[r2SCAN+rVV10] free-standing (112) slab of tetragonal (P42/nmc) ZrO2 with 8 cation layers, orientation referred to a 3.6 Å × 3.6 Å × 5.2 Å cell, in-plane strain εxx = εyy = -1.5%, uncovered faces (remark: this method missed its lab check): percentage change from bulk in the separation of cation layers 1 and 2 (labelled from the surface inwards, mean of upper and lower faces) = -14.1 %, percentage change from bulk in the separation of cation layers 2 and 3 (labelled from the surface inwards, mean of upper and lower faces) = 6.4 %, percentage change from bulk in the separation of cation layers 3 and 4 (labelled from the surface inwards, mean of upper and lower faces) = 0.2 %, percentage change from bulk in the separation of cation layers 4 and 5 (labelled from the surface inwards, mean of upper and lower faces) = -1.5 %
[r2SCAN+rVV10] a free-standing (011) film of 8 cation layers cut from polar orthorhombic (Pca21) Hf0.5Zr0.5O2, polar axis c, Hf and Zr in alternate planes, with 1 × (O replaced by NH) on each face per 37 Å² cell, faces named by its polarization as cut (remark: not checked against measurements; the film left that phase as it relaxed, and what it became depends on the search): (d_1,2 − d_bulk)/d_bulk for cation planes numbered from the +P face = -34.2 %, (d_2,3 − d_bulk)/d_bulk for cation planes numbered from the +P face = 38.3 %, (d_3,4 − d_bulk)/d_bulk for cation planes numbered from the +P face = -27.9 %, (d_4,5 − d_bulk)/d_bulk for cation planes numbered from the +P face = 33.7 %, (d_5,6 − d_bulk)/d_bulk for cation planes numbered from the +P face = -27.8 %, (d_6,7 − d_bulk)/d_bulk for cation planes numbered from the +P face = 38.1 %
[r2SCAN+rVV10] a free-standing (112) film of 8 cation layers cut from tetragonal (P42/nmc) HfO2, indexed on a 3.6 × 3.6 × 5.2 Å cell, with 3 H2O taken up on each face per 36 Å² cell (remark: not checked against measurements; it may have no barrier to the lower form; only metastable): percentage change from bulk in the separation of cation layers 1 and 2 (labelled from the surface inwards, mean of upper and lower faces) = -7.8 %, percentage change from bulk in the separation of cation layers 2 and 3 (labelled from the surface inwards, mean of upper and lower faces) = 7.9 %, percentage change from bulk in the separation of cation layers 3 and 4 (labelled from the surface inwards, mean of upper and lower faces) = -1.7 %, percentage change from bulk in the separation of cation layers 4 and 5 (labelled from the surface inwards, mean of upper and lower faces) = 3.2 %